First-principles data

With DFT-r2SCAN, we obtain for Fe₂CoB₂ (space group P2/m) a volume per atom of 8.9 Å³ per atom.
Calculations on Ti₂Rh (space group I4/mmm) (ε_[001] = -3%, uniaxial) with rev-vdW-DF2 yield a density of electronic states g(E) within roughly 0.2 eV on either side of the Fermi level of 0.514 states/eV per atom, an avg. Fermi velocity v_F of 3.892 10⁵ m/s, an energy relative to the unstrained structure of 7.945 meV per atom and a uniaxial stress (+ tensile, − compressive) of -5.679 GPa.